Computed values

Calculations on the reaction Ta(NtBu)(NMe2)3 → Ta(NtBu)(NMe2)2* + NMe2* (Ta(NtBu)(NMe2)3 = (tert-butylimido)tris(dimethylamido)tantalum) at a full inhibitor layer of butanethiol (bound by BuSH → C4H9S* + ½ H2; 6.1 per nm²) on bare Cu(111) slab (1.48 nm² surface unit cell) with optB88-vdW//r2SCAN+rVV10 (remark: not checked against measurements; a higher saddle may lie on the way; a surface atom is drawn up, over an unknown barrier; from a constrained structure, not a true saddle; includes a rearrangement of the surface) yield an E$_{TS}$ relative to the separated reactants of 1.06 eV, an activation barrier from the adsorbed state of 1.88 eV and a ΔE$_{TS}$, inhibited minus uninhibited surface, each at its best site of 2.03 eV. Calculations on the reaction O-H* + Hf(NMe2)4 → O-Hf(NMe2)3* + HNMe2 (Hf(NMe2)4 = tetrakis(dimethylamido)hafnium) at a full inhibitor layer of 1,2-ethanedithiol (bound by ethanedithiol + OH* → C2H5S2* + H2O; 3.3 per nm²), less one molecule per cell, on a-HfO$_{2}$ (6.7 OH/nm²) (1.19 nm² surface unit cell) with ωB97M-V//r2SCAN+rVV10 (remark: not checked against measurements; from a constrained structure, not a true saddle; one patch of a glass that a learned potential made) yield an E$_{TS}$ relative to the separated reactants of -1.80 eV and a ΔE$_{TS}$, inhibited minus uninhibited surface, each at its best site of 0.33 eV. With HSE06-D3(BJ)//r2SCAN+rVV10, we obtain for the reaction MoO2Cl2 → MoO2Cl* + Cl* at a full inhibitor layer of butanethiol (bound by BuSH + OH* → C4H9S* + H2O; 5.8 per nm²) on (0001)-oriented hexagonal La$_{2}$O$_{3}$ with a hydroxyl-terminated surface carrying 10.0 OH sites per nm² (1.20 nm² surface unit cell) (remark: not checked against measurements; from a constrained structure, not a true saddle; the slab has a lower form; the surface has many forms, and lower ones may exist) an E$_{TS}$ relative to the separated reactants of 1.05 eV, an activation barrier from the adsorbed state of 1.39 eV and a ΔE$_{TS}$, inhibited minus uninhibited surface, each at its best site of 4.27 eV. Calculations on the reaction Hf(MeCp)2Me2 → Hf(MeCp)Me2* + MeCp* (Hf(MeCp)2Me2 = dimethylbis(methylcyclopentadienyl)hafnium) at a full inhibitor layer of butanethiol (bound by BuSH → C4H9S* + ½ H2; 5.7 per nm²) on bare Ru(0001) (1.57 nm² cell) with rev-vdW-DF2//r2SCAN+rVV10 (remark: not checked against measurements; a surface atom is drawn up, over an unknown barrier; the top may be a constrained point on the way into the layer) yield an E$_{TS}$ relative to the separated reactants of 6.87 eV and a ΔE$_{TS}$, inhibited minus uninhibited surface, each at its best site of 9.22 eV.